DFT results

When Cu3Mo deposited on a-ZrO2 is calculated with DFT-r2SCAN (remark: a learned potential made the glass; this method failed a lab check: effective work function on HfO₂), the effective work function is 4.010 eV.
We ran DFT-r2SCAN on Ni5Ga3 on InAs(110) and found that its interface energy is 1.03 J/m².
When amorphous B1O1.09N0.27 on 4H-SiC is calculated with r²SCAN with hybrid band edges (remark: a learned potential made the glass; this method failed a lab check: barrier for electrons), the electron barrier is 2.965 eV.
When Cu(001) on TiC(001) (rock salt structure) is calculated with r²SCAN+rVV10, the work of separation is 2.54 J/m², the work of adhesion (at most twice the metal's surface energy) is 2.54 J/m², the contact angle is 75 degrees and the spacing is 2.03 Å. Measurements on Cu on TiC find a work of adhesion of 0.886 J/m² (ceramic, 1403 K, liquid Cu, after 180 min, literature surface tension, sessile drop contact angle).
We ran a dielectric-dependent hybrid + SOC on the Ba0.5Sr0.5ZrO3/Ba0.5Ca0.5HfO3 interface (substrate: Ba0.5Ca0.5HfO3(001)) (remark: this method failed a lab check: barrier for electrons) and found that its electron barrier from the first layer into the second is 0.485 eV.
We ran r²SCAN+rVV10 on Fm-3m K2PdCl6(100) on Fm-3m PbSe(100) and found that its work of separation is 0.21 J/m², its shortest distance across is 3.33 Å and its interface dipole is 0.07 eV.
When a film of a-ScTaO4 on GaAs is calculated with dielectric-dependent PBE0 (remark: a learned potential made the glass; this method failed its lab check), the computed insulator gap is 5.745 eV.
We ran r²SCAN+rVV10 with HSE06 band edges on La2O3(0001) covered by Mo(110) and found that its electron barrier is 1.07 eV.
We ran r²SCAN+rVV10 on perovskite YScO3(110) on 1L MoS2 (remark: an idealized interface; this method failed its lab check) and found that its inverse interface capacitance with frozen ions is 8.6 m²/F and its added equivalent oxide thickness with frozen ions is 3.0 Å.
When the NaNbO3/BaTiO3 interface (substrate: KTaO3(001)) is calculated with a dielectric-dependent hybrid + SOC (remark: this method failed a lab check: barrier for electrons), the electron barrier from the first layer into the second is 0.125 eV.
We ran r²SCAN+rVV10 on Pbca HfO2(010) on Fm-3m Na2O(110) and found that its work of separation is 2.01 J/m², its shortest distance across is 2.04 Å and its interface dipole is 3.81 eV.
When the ZnSe/AlAs interface (substrate: GaAs(110)) is calculated with HSE06 + SOC (remark: this method failed a lab check: barrier for electrons), the electron barrier from the first layer into the second is 0.173 eV.